bare Cu(111), intact adsorbed SiH2(NHtBu)2, coverage 0.67 per nm²
functional: r2SCAN on r2SCAN+rVV10 geometries
work function with the adsorbate: 3.75 eV